Cr3HfTi2N6 [#156], neutral Ti vacancy defect (site 2 of 2), pure-element reservoirs, 48-atom supercell by r²SCAN -> defect formation energy 3.13 eV
W2SSe2Te [P3m1], neutral Se-on-W antisite (next to 3 S and 3 Se), 24-atom cell, from the pure elements by optB88-vdW (remark: doubtful: it includes the strain energy of another functional's geometry) -> defect formation energy 5.25 eV
Cu2MnGaSe4 [I-42m], neutral Ga vacancy, 32-atom cell, from the pure elements by LDA (remark: doubtful: it includes the strain energy of another functional's geometry) -> defect formation energy 2.66 eV
Y2CI2 [P-3m1], neutral I vacancy, 45-atom cell, from the pure elements by r²SCAN+D3(BJ) -> defect formation energy 2.83 eV
Sn5Ge4Si7 [#6], neutral Sn vacancy defect (next to 1 Ge, 2 Si and 1 Sn), pure-element reservoirs, 32-atom supercell by MS1 (remark: doubtful: it includes the strain energy of another functional's geometry) -> defect formation energy 1.04 eV
beta-UCdO4, neutral U on the Cd site, pure-element reservoirs, 24-atom supercell by r²SCAN -> defect formation energy -6.85 eV
Mg3Cd2HgS6 [Cm], neutral Mg vacancy (site 1 of 3), 36-atom cell, from the pure elements by r²SCAN -> defect formation energy 6.53 eV
BaPt4In6 [P-6m2], neutral In vacancy (11-fold site), 33-atom cell, from the pure elements by r²SCAN -> defect formation energy 1.82 eV
CaTi2Ga4 [#139], neutral interstitial Ga, pure-element reservoirs, 28-atom supercell by SOGGA (remark: doubtful: it includes the strain energy of another functional's geometry) -> defect formation energy 2.11 eV
Ta2W3Mo2 [#12], neutral Mo on the W site (8-fold site), pure-element reservoirs, 28-atom supercell by OFR2 (remark: doubtful: it includes the strain energy of another functional's geometry) -> defect formation energy -0.04 eV
SnGeSi2O8 [#81], neutral O vacancy defect (next to 1 Si), pure-element reservoirs, 24-atom supercell by LDA (remark: doubtful: it includes the strain energy of another functional's geometry) -> defect formation energy 3.71 eV
Hg3Zn5Te8 [#8], neutral Te vacancy defect (site 3 of 6), pure-element reservoirs, 32-atom supercell by PBEsol -> defect formation energy 3.02 eV
HfNbMnCo [#216], neutral Hf vacancy defect, pure-element reservoirs, 32-atom supercell by MACE-MPA-0 (machine-learned potential) -> defect formation energy 3.22 eV
PbAl2TiO6 [C2/c], neutral Ti vacancy, 40-atom cell, from the pure elements by SevenNet-l3i5+D3(BJ) (machine-learned potential) -> defect formation energy 11.17 eV
Sc2Ir3Sn2 [#160], neutral Sn on the Ir site (site 2 of 3), pure-element reservoirs, 28-atom supercell by HSE06 (remark: doubtful: it includes the strain energy of another functional's geometry) -> defect formation energy 3.02 eV
Pd5SnSe2, neutral Se-on-Sn antisite in a sheet, 32-atom cell, from the pure elements by rev-vdW-DF2 (remark: doubtful: it includes the strain energy of another functional's geometry) -> defect formation energy 2.08 eV
Pt5AlSn [#123], neutral Pt on the Sn site, pure-element reservoirs, 28-atom supercell by HSE06 (remark: doubtful: it includes the strain energy of another functional's geometry) -> defect formation energy 2.37 eV
WSSe [Pm], neutral S vacancy (site 2 of 4), 24-atom cell, from the pure elements by r²SCAN+D3(BJ) -> defect formation energy 3.60 eV
Ca2Au3InAl4 [#115], neutral In on the Au site (5-fold site), pure-element reservoirs, 30-atom supercell by r²SCAN -> defect formation energy 1.41 eV
Ni7Au2 [#162], neutral Ni on the Au site, 27-atom host supercell, Au-rich regime by PET-OMat-S (machine-learned potential) -> defect formation energy -0.58 eV
Pt7PdGe2Si6 [#6], neutral Pt vacancy defect (site 4 of 7), pure-element reservoirs, 32-atom supercell by PET-OMAD-S (machine-learned potential) -> defect formation energy 2.17 eV
Ga5AlN5As [#156], neutral interstitial Al, pure-element reservoirs, 48-atom supercell by PBEsol (remark: doubtful) -> defect formation energy 1.00 eV
In7GaSe6S2 [#1], neutral Ga on the In site (site 6 of 7), pure-element reservoirs, 32-atom supercell by r²SCAN+D3(BJ) -> defect formation energy 0.13 eV
La4Pt3Zn [#25], neutral Pt vacancy defect (site 3 of 3), pure-element reservoirs, 32-atom supercell by r²SCAN+SOC (remark: doubtful: it includes the strain energy of another functional's geometry) -> defect formation energy 2.83 eV
VNiGa [I4mm], neutral Ni-on-V antisite, 27-atom cell, from the pure elements by r²SCAN+rVV10 -> defect formation energy 0.60 eV
Ta3Nb2C2N3 [#156], neutral C on the N site (next to 6 Nb), pure-element reservoirs, 40-atom supercell by TM (remark: doubtful: it includes the strain energy of another functional's geometry) -> defect formation energy 2.08 eV
LaCoNi [#187], neutral Co on the La site, pure-element reservoirs, 24-atom supercell by r²SCAN (remark: doubtful: it includes the strain energy of another functional's geometry) -> defect formation energy 2.59 eV
La2Pt4NiGa3 [#115], neutral Ga vacancy defect (5-fold site), pure-element reservoirs, 30-atom supercell by PBEsol -> defect formation energy 2.23 eV
AgCuTl2Cl6 [I4/mmm], neutral Tl-on-Cl antisite (site 2 of 2), 30-atom cell, from the pure elements by PBEsol (remark: doubtful: the cell's symmetry or starting geometry may have kept it from a lower structure) -> defect formation energy 0.22 eV
Au5Ag2Zn5 [#12], neutral Zn on the Au site (next to 2 Ag, 3 Au and 7 Zn), pure-element reservoirs, 36-atom supercell by SevenNet-0 (machine-learned potential) -> defect formation energy 0.27 eV
Ga6PAs2Sb3 [#8], neutral Sb vacancy defect (site 2 of 3), pure-element reservoirs, 36-atom supercell by PET-OMat-S+D3(BJ) (machine-learned potential) -> defect formation energy 2.45 eV
Ti3TaWC5 [#160], neutral Ti on the Ta site, pure-element reservoirs, 40-atom supercell by HSE06 (remark: doubtful: it includes the strain energy of another functional's geometry) -> defect formation energy -0.59 eV